With PET-OMat-S+D3(BJ) (machine-learned potential), we obtain for BeS (beryllium sulphide) (space group P-3m1) a C44 of 5.11 GPa and a ν_VRH of 0.280.
Calculations on Hg incorporated on the In sublattice (Hg_In) (site 1 of 2) in AlIn2P3 (space group C2221) (1 in 8) with DFT (r2SCAN) yield a substitutional energy of 1.88 eV.